Simulation summary

r2SCAN+D4 predicts that AuAsF$_8$ (P$\bar{1}$) has a formation energy of -1.79 eV per atom.

PBEsol gives Fe$_2$CaAsN (Cmcm) a formation energy of -0.69 eV per atom.

r2SCAN+rVV10 predicts that Pt$_2$CoFe (I$\bar{4}$m2) has a formation energy of -0.20 eV per atom.

PBE gives CsTiBr3 (P63/mmc) a formation energy of -1.42 eV per atom.